DFT results

Formula & Symmetry & System & Functional & Result \\
\hline
Pb2SSe & R-3m & +1.5% biaxial strain in the (0001) plane & DFT (PBE) & lowest zone-centre optic mode frequency (negative when imaginary) 32.38 cm-1 \\
Sn$_{2}$Ge$_{3}$Si$_{3}$ & Cm & under uniaxial strain of +1.6% in the [001] direction, other dimensions fixed & GFN1-xTB (tight binding) & strain energy 2.063 meV/atom; σ$_{uniaxial}$ (tensile > 0) 1.641 GPa \\